{"formula": "K₂LiBi", "sg": "Cmcm", "xc": "r2SCAN meta-GGA", "formation energy [eV/atom]": -0.56}
{"formula": "HfTiZr4Sn4", "sg": "P4/m", "xc": "rVV10", "remark": "doubtful: it includes the strain energy of another functional's geometry", "formation energy [eV/atom]": -0.34}
{"formula": "Li8Ge", "sg": "I4/mmm", "xc": "r2SCAN meta-GGA", "formation energy [eV/atom]": -0.14}
{"formula": "CaZnBiSb", "sg": "I4/mmm", "xc": "DFT-LDA", "formation energy [eV/atom]": -0.48}
{"formula": "SrLaF₅", "sg": "C2/c", "xc": "BLYP", "remark": "doubtful: it includes the strain energy of another functional's geometry", "formation energy [eV/atom]": -4.22}
{"formula": "PbHfSiO₅", "sg": "C2/c", "xc": "DFT (PBEsol)", "formation energy [eV/atom]": -2.76}
{"formula": "Ti2AgAl3", "sg": "P63/mmc", "xc": "GAM", "formation energy [eV/atom]": -0.22}
{"formula": "Ga₄AlAs₂Sb₃", "sg": "Imm2", "xc": "HSE06 hybrid DFT", "formation energy [eV/atom]": -0.33}